Simulation summary

DFT (r2SCAN) gives ZnGe(SO₄)₃ (No. 161) a shortest S–O distance of 1.44 Å, a shortest Ge–O distance of 1.87 Å and a shortest Zn–O distance of 2.06 Å.
DFT (r2SCAN) gives Ba₃InRuIrO₉ (No. 186) a shortest Ru–O distance of 1.94 Å, a shortest Ir–O distance of 1.99 Å, a shortest In–O distance of 2.12 Å and a shortest Ba–O distance of 2.91 Å.
DFT (r2SCAN) gives ScCu2Ga (P63/mmc) a ⟨ε2^inter⟩ (800–2500 nm) of 31.
r2SCAN+rVV10 gives PtSbTe₄ (No. 10) an ε″ (interband, 0.5 eV) of 49, an ε″ (interband, 0.75 eV) of 38, an ε″ (interband, 1 eV) of 43, an ε″ (interband, 1.25 eV) of 38, an ε″ (interband, 1.5 eV) of 36 and an ε″ (interband, 2 eV) of 32.
DFT (r2SCAN) predicts that LiCe₂CuO₂Te₂ (No. 115) has an average partial charge on lithium by Bader partitioning of 0.87 e, an average partial charge on cerium by Bader partitioning of 2.00 e, an average partial charge on copper by Bader partitioning of 0.14 e, an average partial charge on oxygen by Bader partitioning of -1.34 e and an average partial charge on tellurium by Bader partitioning of -1.16 e.
DFT (r2SCAN) predicts that ErTiGe (No. 129) has an average partial charge on erbium by Bader partitioning of 1.43 e, an average partial charge on titanium by Bader partitioning of 0.75 e and an average partial charge on germanium by Bader partitioning of -2.18 e.
DFT (r2SCAN) gives CaPtAl (No. 62) a platinum 5d occupation number per atom of 9.2, an occupied Pt 5d band center relative to the Fermi level of -3.59 eV, an aluminum 3p occupation number per atom of 2.4 and an occupied Al 3p band center relative to the Fermi level of -3.03 eV.
DFT (r2SCAN) predicts that Zr₆MoPd (No. 139) has an ε″ (interband, 3 eV) of 16 and an ε″ (interband, 5 eV) of 9.4.
DFT (r2SCAN) gives V₂IrPt₈ (No. 12) a magnetisation μ0M of 0.12 T and a spin polarization at EF of 31 %.
DFT (r2SCAN) gives La₂Ni₃PtGe₄ (No. 115) a Fermi-level DOS projected onto La 5d orbitals (per eV per La atom) of 0.59, a Fermi-level DOS projected onto La 4f orbitals (per eV per La atom) of 0.083, a Fermi-level DOS projected onto Ni 3d orbitals (per eV per Ni atom) of 0.60, a Fermi-level DOS projected onto Pt 5d orbitals (per eV per Pt atom) of 0.43, a Fermi-level DOS projected onto Ge 4s orbitals (per eV per Ge atom) of 0.041 and a Fermi-level DOS projected onto Ge 4p orbitals (per eV per Ge atom) of 0.33.
DFT (r2SCAN) gives CeCuS2 (P21/c) a cerium 5d occupation number per atom of 1.8, a cerium 4f occupation number per atom of 1.2, a VBM-referenced center of mass of the occupied Ce 4f partial DOS of -0.41 eV, a copper 3d occupation number per atom of 9.7, a VBM-referenced center of mass of the occupied Cu 3d partial DOS of -2.82 eV and a sulfur 3p occupation number per atom of 4.7.
DFT (r2SCAN) gives C₁₈H₁₅BrNO₃P (No. 2) a r2SCAN Eg w/o SOC of 3.97 eV.